First-principles data

* YAgS2 (C2/m): HISS+SOC computed smallest direct gap 3.527 eV, hole effective mass (harmonic mean over directions) 0.459 m_e
* Cd5S2Te3 (Imm2), (100) surface, 8.8 Å thin film: HISS computed bandgap energy 2.68 eV
* Cu2ZnGeTe4 (I-42m), boron-on-copper substitution, 1 out of 8: HSE06 computed energy gap between occupied and unoccupied states 0.000 eV
* CsCl-type TmCd, (110) surface, 5.2 Å thin film: LDA magnetic moment per atom 0.67 Bohr magnetons per atom
* La3Al2 (P4/mbm): r²SCAN lattice parameter along the a axis 8.142 Å, lattice constant c 4.763 Å
* ZrTi2Te6 (P-31m), indium-on-titanium substitution, 1 out of 6: r2SCAN+rVV10 lattice parameter along the a axis 6.778 Å, lattice constant c 6.651 Å, ⟨dNN⟩ (dopant site, 6-fold coordination) 2.948 Å, per-atom volume change ΔV/V0 2.533 %
* Ca6MoWO12 (R-3): PBEsol (remark: doubtful) conduction-band effective mass 4.33 m_e
* Ag4Al (I4/m), (100) surface, 9.5 Å film: r²SCAN avg. NN distance rNN 2.791 Å, film thickness t from the outermost nuclear positions 8.725 Å, smallest interatomic separation 2.763 Å
* Sc4TiIn5 (P4/mmm), (110) surface, 8.8 Å thin film: PBEsol spin polarization ratio near the Fermi energy 1.35 %
* Sc6SiSe5 (C2/m), (010) surface, 11.5 Å thin film: LDA vacuum work function 3.17 eV
* MgCdZnSe3 (P63mc): PBEsol lowest Γ-point phonon frequency excluding acoustic modes (imaginary reported as negative) 22.03 cm-1
* TiCr3C2Si2 (P3m1), germanium-on-carbon substitution (next to 3 Cr and 3 Ti), 1 out of 8: r²SCAN (remark: doubtful: it includes the strain energy of another functional's geometry) substitution energy E_sub 4.29 eV
* CoMn2TiO6 (R3), tin-on-manganese substitution (site 1 of 2), 1 out of 8: HSE06 computed width of the largest electronic gap close to EF 2.050 eV, computed energy gap between occupied and unoccupied states 2.050 eV, total magnetization of the cell 23 μ_B, maximum spin magnetic moment on a single atom 4.520 μ_B
* Ti2SiAsTe2, neutral tellurium monovacancy in a sheet, relative to the pure elements, supercell of 24 atoms: vdW-DF-cx (remark: doubtful: it includes the strain energy of another functional's geometry) formation energy E_f 2.58 eV
* Zr4CN3 (P4/mmm), Ge substituting for C, 1 in 4: r2SCAN+D3(BJ) substitution energy E_sub 4.14 eV
* Rb2KInF6 (I4/m), Si substituting for In, 1 in 4: PBEsol computed width of the largest electronic gap close to EF 5.365 eV, computed energy gap between occupied and unoccupied states 0.000 eV